DFT results

- cubic RbKHgTe [F-43m]: r2SCAN elastic constant C44 11.08 GPa, Poisson's ratio (Voigt–Reuss–Hill average) 0.254, vL (polycrystal) 2.398 km/s, vt (polycrystal) 1.376 km/s, θD from the mean sound velocity 135.4 K
- rhombohedral LaCdPS [R-3m]: PET-MAD-S 1.6 (machine-learned potential) elastic constant C44 27.16 GPa, Poisson's ratio (Voigt–Reuss–Hill average) 0.318, vL (polycrystal) 4.186 km/s, vt (polycrystal) 2.163 km/s, θD from the mean sound velocity 246.0 K
- trigonal In4B2P3As3 [P3m1]: r2SCAN elastic constant C44 31.22 GPa, Poisson's ratio (Voigt–Reuss–Hill average) 0.324, empirically estimated Vickers hardness 4.338 GPa, vL (polycrystal) 4.708 km/s, vt (polycrystal) 2.405 km/s, θD from the mean sound velocity 285.2 K
- trigonal MgCd2Zn3S6 [P3m1], P3m1 ordering, 21% unlike pairs: PET-MAD-S 1.6+D3(BJ) (machine-learned potential) elastic constant C44 17.77 GPa, maximum zone-centre vibrational frequency of the computational cell 415.6 cm^-1, total energy with respect to the P3m1 configuration with 14% unlike-atom pairs 1.476 meV atom⁻¹, Poisson's ratio (Voigt–Reuss–Hill average) 0.350, vL (polycrystal) 4.893 km/s, vt (polycrystal) 2.353 km/s
- WVPd4 [P4/mmm]: PET-OMat-S (machine-learned potential) elastic constant C44 94.21 GPa, Poisson's ratio (Voigt–Reuss–Hill average) 0.315, vL (polycrystal) 4.811 km/s, vt (polycrystal) 2.499 km/s, θD from the mean sound velocity 337.8 K
- tetragonal NbMnNi2 [I4/mmm], at the lattice parameters of MoMnNi2: MACE-MPA-0 (machine-learned potential) elastic constant C44 132.5 GPa, Poisson's ratio (Voigt–Reuss–Hill average) 0.306, vL (polycrystal) 6.077 km/s, vt (polycrystal) 3.212 km/s, θD from the mean sound velocity 463.7 K
- ZnH12TeO9 [R3]: MACE-MPA-0 (machine-learned potential) elastic constant C44 9.60 GPa, Poisson's ratio (Voigt–Reuss–Hill average) 0.284, vL (polycrystal) 4.275 km/s, vt (polycrystal) 2.348 km/s, θD from the mean sound velocity 372.0 K
- cubic Fe4CoRh [F-43m]: PBEsol elastic constant C44 132.0 GPa, maximum local spin moment 1.824 μB, Poisson's ratio (Voigt–Reuss–Hill average) 0.280, vL (polycrystal) 6.185 km/s, vt (polycrystal) 3.418 km/s, θD from the mean sound velocity 504.6 K
- trigonal RbIrSbO6 [P312]: MACE-MPA-0 (machine-learned potential) elastic constant C44 6.98 GPa, Poisson's ratio (Voigt–Reuss–Hill average) 0.339, vL (polycrystal) 3.322 km/s, vt (polycrystal) 1.641 km/s, θD from the mean sound velocity 208.4 K
- SrCu2SnSb2 [P-3m1]: PET-MAD-S 1.6 (machine-learned potential) elastic constant C44 27.68 GPa, Poisson's ratio (Voigt–Reuss–Hill average) 0.295, vL (polycrystal) 3.660 km/s, vt (polycrystal) 1.974 km/s, θD from the mean sound velocity 225.5 K
- trigonal CsTlHg2Sb2 [P-3m1]: PBEsol elastic constant C44 12.07 GPa, Poisson's ratio (Voigt–Reuss–Hill average) 0.306, vL (polycrystal) 2.280 km/s, vt (polycrystal) 1.205 km/s, θD from the mean sound velocity 123.4 K
- cubic InCoSb [F-43m]: PBEsol elastic constant C44 32.30 GPa, Poisson's ratio (Voigt–Reuss–Hill average) 0.337, vL (polycrystal) 4.305 km/s, vt (polycrystal) 2.136 km/s, θD from the mean sound velocity 267.5 K
- monoclinic FeCo2Pt3 [Cm]: MACE-MPA-0 (machine-learned potential) (remark: doubtful) elastic constant C44 59.69 GPa, Poisson's ratio (Voigt–Reuss–Hill average) 0.338, vL (polycrystal) 4.553 km/s, vt (polycrystal) 2.255 km/s, θD from the mean sound velocity 313.9 K
- rhombohedral CaBi2S4 [R-3m]: PET-MAD-S 1.6+D3(BJ) (machine-learned potential) elastic constant C44 22.63 GPa, Poisson's ratio (Voigt–Reuss–Hill average) 0.238
- tetragonal NbPd [P4/nmm]: r2SCAN elastic constant C44 87.83 GPa
- trigonal Ta4W2Mo3 [P-3m1]: PET-OMAD-S (machine-learned potential) elastic constant C44 84.70 GPa, Poisson's ratio (Voigt–Reuss–Hill average) 0.350, vL (polycrystal) 4.605 km/s, vt (polycrystal) 2.210 km/s, θD from the mean sound velocity 291.6 K
- hexagonal Cs2AgCuTe2 [P-6m2]: SevenNet-0 (machine-learned potential) elastic constant C44 6.04 GPa, Poisson's ratio (Voigt–Reuss–Hill average) 0.289, vL (polycrystal) 2.482 km/s, vt (polycrystal) 1.352 km/s, θD from the mean sound velocity 134.4 K
- cubic FeCo2Pb [Fm-3m], at the lattice parameters of FeCo2Ga: HSE06 elastic constant C44 151.7 GPa, maximum local spin moment 3.297 μB, Poisson's ratio (Voigt–Reuss–Hill average) 0.342, vL (polycrystal) 5.955 km/s, vt (polycrystal) 2.915 km/s, θD from the mean sound velocity 426.0 K
- tetragonal Zr4MoGa [P4/mcc]: MACE-MPA-0 (machine-learned potential) elastic constant C44 41.36 GPa, Poisson's ratio (Voigt–Reuss–Hill average) 0.372, vL (polycrystal) 4.444 km/s, vt (polycrystal) 2.005 km/s, θD from the mean sound velocity 244.8 K
- cubic Li2Ti3VO8 [P4332]: PBEsol (remark: not the ground state) elastic constant C44 83.21 GPa, maximum local spin moment 1.510 μB, Poisson's ratio (Voigt–Reuss–Hill average) 0.281, vL (polycrystal) 7.595 km/s, vt (polycrystal) 4.189 km/s, θD from the mean sound velocity 640.4 K
- Zr6GeBi2 [P-62m], P-62m order with 42% unlike pairs: MACE-MPA-0 (machine-learned potential) elastic constant C44 60.63 GPa, maximum zone-centre vibrational frequency of the computational cell 234.1 cm^-1, total energy with respect to the P-62m configuration with 50% unlike-atom pairs 119.0 meV atom⁻¹, Poisson's ratio (Voigt–Reuss–Hill average) 0.303, vL (polycrystal) 4.511 km/s, vt (polycrystal) 2.396 km/s
- SrGa2As2 [R-3m]: SevenNet-l3i5 (machine-learned potential) elastic constant C44 22.38 GPa, Poisson's ratio (Voigt–Reuss–Hill average) 0.281, vL (polycrystal) 3.937 km/s, vt (polycrystal) 2.174 km/s, θD from the mean sound velocity 245.5 K
- Ta4Co3 [P6/mmm]: EAM (force field) elastic constant C44 20.41 GPa, Poisson's ratio (Voigt–Reuss–Hill average) 0.369, vL (polycrystal) 3.873 km/s, vt (polycrystal) 1.766 km/s, θD from the mean sound velocity 240.2 K
- Cs5AuO2Se [P4/mmm]: MACE-MPA-0 (machine-learned potential) elastic constant C44 5.46 GPa, Poisson's ratio (Voigt–Reuss–Hill average) 0.292, vL (polycrystal) 2.467 km/s, vt (polycrystal) 1.336 km/s, θD from the mean sound velocity 131.0 K
- trigonal AlGa2N2P [P3m1]: MACE-MPA-0 (machine-learned potential) elastic constant C44 51.52 GPa, Poisson's ratio (Voigt–Reuss–Hill average) 0.281, empirically estimated Vickers hardness 8.341 GPa, vL (polycrystal) 6.357 km/s, vt (polycrystal) 3.508 km/s, θD from the mean sound velocity 484.0 K
- Sr2AgGa [R3m]: PET-OMat-S (machine-learned potential) elastic constant C44 5.20 GPa, Poisson's ratio (Voigt–Reuss–Hill average) 0.319, vL (polycrystal) 2.767 km/s, vt (polycrystal) 1.426 km/s, θD from the mean sound velocity 143.8 K
- cubic Cs2LiRhF6 [Fm-3m]: PBEsol elastic constant C44 30.40 GPa, Poisson's ratio (Voigt–Reuss–Hill average) 0.396
- tetragonal Ta4OsFe3 [P4/mmm]: PET-OMat-S (machine-learned potential) elastic constant C44 79.75 GPa, Poisson's ratio (Voigt–Reuss–Hill average) 0.356, vL (polycrystal) 4.627 km/s, vt (polycrystal) 2.190 km/s, θD from the mean sound velocity 297.5 K
- Rh4AuMg3 [P4/mmm]: PET-OMat-S (machine-learned potential) elastic constant C44 93.95 GPa, Poisson's ratio (Voigt–Reuss–Hill average) 0.320, vL (polycrystal) 4.700 km/s, vt (polycrystal) 2.420 km/s, θD from the mean sound velocity 324.5 K
- tetragonal Rb3MnCl5 [I4/mcm]: PET-OMat-S (machine-learned potential) elastic constant C44 8.55 GPa, Poisson's ratio (Voigt–Reuss–Hill average) 0.280, vL (polycrystal) 2.747 km/s, vt (polycrystal) 1.518 km/s, θD from the mean sound velocity 157.0 K
- Ir2AgCuAl6 [P3m1]: MACE-MPA-0 (machine-learned potential) elastic constant C44 56.40 GPa, Poisson's ratio (Voigt–Reuss–Hill average) 0.293, vL (polycrystal) 5.250 km/s, vt (polycrystal) 2.841 km/s, θD from the mean sound velocity 374.3 K
- tetragonal Fe5GaGe2 [I4/mmm]: PET-OMat-S (machine-learned potential) elastic constant C44 101.0 GPa, Poisson's ratio (Voigt–Reuss–Hill average) 0.297, vL (polycrystal) 5.467 km/s, vt (polycrystal) 2.936 km/s, θD from the mean sound velocity 430.4 K